With PBEsol, we obtain for Mo2Ru3Ni (space group P-6m2, no. 187) (+4.5% shear, axes [11-20] and [1-100]) a lowest optical phonon at the zone centre (negative if imaginary) of 66.84 cm⁻¹.
Calculations on AgHf2Ti (space group P4/mmm, no. 123) with r2SCAN yield a lowest optical phonon at the zone centre (negative if imaginary) of 90.19 cm⁻¹.
Calculations on AgInTe2 (space group I-42d) with HSE06 yield a lowest optical phonon at the zone centre (negative if imaginary) of 32.23 cm⁻¹.
Calculations on ThSi2-type ErSi2 with PET-OMat-S (machine-learned potential) (remark: doubtful: it relaxed to a cell whose proportions differ from the given one's by over 8%) yield a lowest optical phonon at the zone centre (negative if imaginary) of 73.96 cm⁻¹.
With r2SCAN, we obtain for Y2Cu2Te (space group P-6m2, no. 187) a lowest optical phonon at the zone centre (negative if imaginary) of 68.41 cm⁻¹.
With r2SCAN, we obtain for MgRuSi2O6 (space group C2/m, no. 12) a lowest optical phonon at the zone centre (negative if imaginary) of -126.9 cm⁻¹.
Calculations on RbZn2BO3Cl2 (space group R32, no. 155) (P = 3 GPa) with PBEsol yield a lowest optical phonon at the zone centre (negative if imaginary) of 26.50 cm⁻¹, a mean electronic relative permittivity of 2.689, a long-wavelength refractive index (mean over directions) of 1.640 and a birefringence (extraordinary less ordinary index) of -0.027.
Calculations on Ru2Co2Ni (space group P2/m) (-3% biaxial strain in the (001) plane, other dimensions held) with CHGNet 0.3.0 (machine-learned potential) yield a lowest optical phonon at the zone centre (negative if imaginary) of 51.87 cm⁻¹.
Calculations on Cs2PdS2 (space group Immm) with PET-OMAD-S (machine-learned potential) yield a lowest optical phonon at the zone centre (negative if imaginary) of 52.58 cm⁻¹, a mean lattice thermal conductivity at 300 K of 2.443 W/(m K) and a mean lattice thermal conductivity at 300 K with a single isotope of each element of 2.474 W/(m K).
With r2SCAN, we obtain for Zr3SnO8 (space group P-43m, no. 215) a lowest optical phonon at the zone centre (negative if imaginary) of 116.3 cm⁻¹, a mean lattice thermal conductivity at 300 K of 4.284 W/(m K) and a mean lattice thermal conductivity at 300 K with a single isotope of each element of 4.304 W/(m K).
Calculations on CaMgO2 (space group Pmmn, no. 59) ((001) biaxial strain, ε = +1.6%) with PBEsol yield a lowest optical phonon at the zone centre (negative if imaginary) of 39.68 cm⁻¹, a mean electronic relative permittivity of 3.683 and a long-wavelength refractive index (mean over directions) of 1.919.
With r2SCAN, we obtain for CrCu5 (space group Cmmm) (remark: not the ground state) a lowest optical phonon at the zone centre (negative if imaginary) of 150.1 cm⁻¹.